DFT results

Task: estimate the HSE result for Pt₂Ag₃Au₃ (Pmmm).
Answer: calculated band gap 0.00 eV